First-principles data

DFT-r2SCAN gives a neutral Hf vacancy defect (site 2 of 2) in Hf4CaS8 (No. 166) (pure-element reservoirs, 26-atom supercell) a defect formation energy of 5.7 eV.

HISS predicts that the (110) surface of LaAgZn2 (Fm-3m) (7.2 Å film) (remark: doubtful: it includes the strain energy of another functional's geometry) has a surface energy per unit area of 0.9 J/m^2.

DFT-PBEsol gives Heusler GaCo2Fe an electronic DOS in a window of about ±0.2 eV centered on the Fermi energy of 0.288 states/eV per atom, a mean carrier speed at the Fermi energy of 5.896 10⁵ m/s, a near-E_F spin polarization of 51.62 % and a largest local magnetic moment (spin contribution) of 2.764 μB.

DFT-PBEsol gives Al4PtCo3 (No. 123) an electronic DOS in a window of about ±0.4 eV centered on the Fermi energy of 0.483 states/eV per atom.